Compound & Space group & Theory & Remark & ΔH_mix relative to SrGaB2O6 (R-3) and SrGaB2S6 (R-3) [meV per atom] \\
\hline
SrGaB2S3O3 & P1 & rVV10 & doubtful: it includes the strain energy of another functional's geometry & -38.70 \\
SrGaB2S2O4 & P-1 & HSE06 & doubtful: the cell and its end members may not have kept one structure & -118.1 \\